Calculated properties

DFT (PBEsol) predicts that half-Heusler ZrNiSn (ε_biax = +2% in the (001) plane) has a lowest optical-branch frequency at the BZ center (negative for an imaginary mode) of 181.3 cm^-1. SevenNet-0 (machine-learned potential) gives Pb₃CdSn₂S₆ (Cmmm) a volume of 25 A^3/atom. hybrid DFT (HSE06) predicts that SnPt₂S₆ (P-3m1) has a theoretical energy band gap of 0.9 eV. MACE-MPA-0 (machine-learned potential) gives MgAl (P4/mmm) an energy per atom referenced to the R-3m atomic arrangement of -27.16 meV/atom.